compound & symmetry & functional & result \\
\hline
Cu$_{2}$HfTeSeS & #12 & r2SCAN shifted to the HSE06 gap & computed onset–gap separation (E$_{onset}$ − E$_{gap}$) 0.25 eV; lowest photon energy with direct absorption coefficient α$_{dir}$ ≥ 10 μm⁻¹ 2.06 eV; linear absorption coefficient (direct transitions, 589 nm) 13 per μm; ideal solar conversion efficiency of a 0.5 micron thick PV cell without phonon-assisted absorption 24.2 % \\
Ba$_{3}$AgNbS$_{6}$ & #167 & r2SCAN+rVV10 shifted to the HSE06 gap & computed onset–gap separation (E$_{onset}$ − E$_{gap}$) 0.17 eV; lowest photon energy with direct absorption coefficient α$_{dir}$ ≥ 10 μm⁻¹ 1.75 eV; linear absorption coefficient (direct transitions, 589 nm) 22 per μm; ideal solar conversion efficiency of a 0.5 micron thick PV cell without phonon-assisted absorption 26.9 % \\
beta-FeP$_{4}$ & - & r2SCAN shifted to the HSE06 gap & computed onset–gap separation (E$_{onset}$ − E$_{gap}$) 0.17 eV; lowest photon energy with direct absorption coefficient α$_{dir}$ ≥ 10 μm⁻¹ 2.18 eV; linear absorption coefficient (direct transitions, 589 nm) 7.7 per μm; ideal solar conversion efficiency of a 0.5 micron thick PV cell without phonon-assisted absorption 22.7 % \\
Rb₄US₅ & I4 & r2SCAN shifted to the HSE06 gap + spin-orbit coupling & computed onset–gap separation (E$_{onset}$ − E$_{gap}$) 0.16 eV; lowest photon energy with direct absorption coefficient α$_{dir}$ ≥ 10 μm⁻¹ 2.80 eV; linear absorption coefficient (direct transitions, 589 nm) 0.00 per μm; ideal solar conversion efficiency of a 0.5 micron thick PV cell without phonon-assisted absorption 16.7 % \\
Cs$_{4}$PuS$_{4}$ & #121 & r2SCAN+rVV10 shifted to the HSE06 gap & computed onset–gap separation (E$_{onset}$ − E$_{gap}$) 0.02 eV; lowest photon energy with direct absorption coefficient α$_{dir}$ ≥ 10 μm⁻¹ 2.42 eV; linear absorption coefficient (direct transitions, 589 nm) 0.00 per μm; ideal solar conversion efficiency of a 0.5 micron thick PV cell without phonon-assisted absorption 13.9 % \\
Rb$_{2}$Mg$_{2}$BiSb & #99 & r2SCAN shifted to the HSE06 gap + spin-orbit coupling & computed onset–gap separation (E$_{onset}$ − E$_{gap}$) 0.32 eV; lowest photon energy with direct absorption coefficient α$_{dir}$ ≥ 10 μm⁻¹ 2.19 eV; linear absorption coefficient (direct transitions, 589 nm) 7.5 per μm; ideal solar conversion efficiency of a 0.5 micron thick PV cell without phonon-assisted absorption 24.5 % \\
IrCl₆F₂ & P2₁/c & r2SCAN+rVV10 shifted to the HSE06 gap & computed onset–gap separation (E$_{onset}$ − E$_{gap}$) 0.05 eV; lowest photon energy with direct absorption coefficient α$_{dir}$ ≥ 10 μm⁻¹ 1.73 eV; ideal solar conversion efficiency of a 0.5 micron thick PV cell without phonon-assisted absorption 27.4 % \\
SrGeSe$_{2}$ & #26 & r2SCAN+rVV10 shifted to the HSE06 gap & computed onset–gap separation (E$_{onset}$ − E$_{gap}$) 0.06 eV; lowest photon energy with direct absorption coefficient α$_{dir}$ ≥ 10 μm⁻¹ 1.72 eV; linear absorption coefficient (direct transitions, 589 nm) 17 per μm; ideal solar conversion efficiency of a 0.5 micron thick PV cell without phonon-assisted absorption 30.8 % \\